Calculated properties

crystal & system & theory & remark & equilibrium defect charge state across the full band gap of Si$_{0.75}$Ge$_{0.25}$ [e] \\
\hline
Si dangling bond (backed by two O and one Si) with Sb in place of the Si near the interface of SiO2 on Si0.75Ge0.25(110) strained to Si & a-SiO$_{2}$ side of interface 1, d = 1.4 Å & r2SCAN meta-GGA & one site in one model; shallow levels aren't counted & 0.00 \\
an O vacancy with added 2 H near the interface of HfO2/SiO2 on Si0.75Ge0.25(001) strained to Si & 1.3 Å into the amorphous SiO2 from interface 1, the upper (001) face of Si0.75Ge0.25 against SiO2 & r2SCAN meta-GGA & one site in one model; shallow levels aren't counted & 0.00 \\